{"compound": "amorphous WO3 with 4.1 OH per nm² (a model of tungsten's native oxide), carrying the product of O-H* + Ru(dmpd)2 → O-Ru(dmpd)* + Hdmpd", "system": "H2 adsorbed, 1.46 nm² surface unit cell", "method": "rev-vdW-DF2//r2SCAN+rVV10", "remark": "not checked against measurements; one patch of a glass that a learned potential made; the precursor's own reaction is doubtful", "molecular adsorption energy (negative if bound) [eV]": -0.45}